Computed values

When AlSe (R3m) is calculated with HSE06+D3, the magnetic moment is 0.00 μB per atom.
When HfGe2O6 (P42/mnm) is calculated with HSE06, the magnetic moment is 0.00 μB per atom.